When a surface Al atom (bonded to 3 O, and to N of the adsorbate; 0.3 Å above the adsorbate-free surface's top heavy atom; one of 2 alike) beside intact adsorbed Ta(NtBu)(NEt2)3 on clean α-Al2O3(0001) (at a coverage of 0.73/nm²) is calculated with r2SCAN+rVV10 (remark: partly dissociated, with a bond stretched by over 18%), the shortest Al–O bond is 1.72 Å, the largest bonded Al–O distance is 1.74 Å and the r(Al_surf–N_ads) is 1.90 Å.